Crystal; Case; Method; Remark; Electron energy at the ionization cross section maximum [eV]
gaseous SiCl3(NH2); name: aminotrichlorosilane; binary-encounter-Bethe (BEB) theory on G0W0 levels//ωB97X-D3(BJ); not checked against measurements; 70
gaseous BH3(PH3); name: trihydrido(phosphine)boron; binary-encounter-Bethe (BEB) theory on G0W0 levels//ωB97X-D3(BJ); not checked against measurements; 62
gaseous SiO(OH); name: hydroxooxosilicon; binary-encounter-Bethe (BEB) theory on G0W0 levels//ωB97X-D3(BJ); not checked against measurements; 83
gaseous SnOI; name: iodooxotin; binary-encounter-Bethe (BEB) theory on G0W0 levels//ωB97X-D3(BJ); not checked against measurements; 58
gaseous AsEt2; name: diethylarsenic; binary-encounter-Bethe (BEB) theory on G0W0 levels//ωB97X-D3(BJ); not checked against measurements; 66
gaseous InCp; name: (cyclopentadienyl)indium; binary-encounter-Bethe (BEB) theory on G0W0 levels//ωB97X-D3(BJ); not checked against measurements; 70
gaseous CHBrI2; name: bromodiiodomethane; binary-encounter-Bethe (BEB) theory on G0W0 levels//ωB97X-D3(BJ); not checked against measurements; 57
gaseous Si(OH)3; name: trihydroxosilicon; binary-encounter-Bethe (BEB) theory on G0W0 levels//ωB97X-D3(BJ); not checked against measurements; 86
gaseous BH2(OSiMe3); name: (trimethylsiloxy)borane; binary-encounter-Bethe (BEB) theory on G0W0 levels//ωB97X-D3(BJ); not checked against measurements; 73
gaseous GeH3(OiPr); name: isopropoxygermane; binary-encounter-Bethe (BEB) theory on G0W0 levels//ωB97X-D3(BJ); not checked against measurements; 73
gaseous GeMe3Br; name: bromotrimethylgermane; binary-encounter-Bethe (BEB) theory on G0W0 levels//ωB97X-D3(BJ); not checked against measurements; 66
gaseous SnF3Br; name: bromotrifluorotin; binary-encounter-Bethe (BEB) theory on G0W0 levels//ωB97X-D3(BJ); not checked against measurements; 90
gaseous HF; name: hydrogen fluoride; binary-encounter-Bethe (BEB) theory on G0W0 levels//ωB97X-D3(BJ); not checked against measurements; 116
gaseous AsO2(OH); name: hydroxodioxoarsenic; binary-encounter-Bethe (BEB) theory on G0W0 levels//ωB97X-D3(BJ); not checked against measurements; 91
gaseous S(OtBu)2; name: bis(tert-butoxo)sulfur; binary-encounter-Bethe (BEB) theory on Hartree-Fock orbitals with an ωB97M-V threshold; not checked against measurements; 79
gaseous Al(O2CH)3; name: tris(formato)aluminium; binary-encounter-Bethe (BEB) theory on G0W0 levels//ωB97X-D3(BJ); not checked against measurements; 94
gaseous GaMe2(OiPr); name: isopropoxodimethylgallium; binary-encounter-Bethe (BEB) theory on G0W0 levels//ωB97X-D3(BJ); not checked against measurements; 76
gaseous Se(OH)(OtBu); name: (tert-butoxo)(hydroxo)selenium; binary-encounter-Bethe (BEB) theory on G0W0 levels//ωB97X-D3(BJ); not checked against measurements; 76